Calculated properties

According to r²SCAN+rVV10, a Cl atom (in Cl3Ti; bonded to Ti; one of 3 alike) of the adsorbed product of the step O-H* + TiCl4 → O-TiCl3* + HCl on TiN(111) with a mixed O/OH termination (O:OH = 2:1) filling all sites of the next N layer (1.08 nm⁻² coverage) (remark: an idealized termination; the product may have lower forms) has an internuclear distance of the chlorine-titanium bond of 2.22 angstrom and a height above the topmost non-hydrogen atom of the adsorbate-free surface of 2.6 angstrom.